entrance-channel complex of the gas-phase TiH2I2 + BH3 → TiH3I + BH2I exchange reaction, spin-zero state by ωB97X-D3(BJ) => d(B–I) for the bond formed by the reaction 3.99 Å, Mayer bond order of the new B–I bond made by the reaction 0.00